compound & symmetry & system & method & remark & ²⁹Si isotropic hyperfine coupling constant [MHz] & anisotropic ²⁹Si hyperfine constant b (A∥ = a + 2b) [MHz] \\
\hline
diamond cubic Si & Fd-3m & Cd on Si's site, charge +1, spin 3/2, about Td symmetry, nucleus: Si with 3 Si at 2.33 Å and 1 Cd at 2.58 Å, 2.58 Å from the atom with the most spin, mean of 4 alike & PBEsol on HSE06 geometries & the isotropic part lacks core polarization & -13.9 & -8.20 \\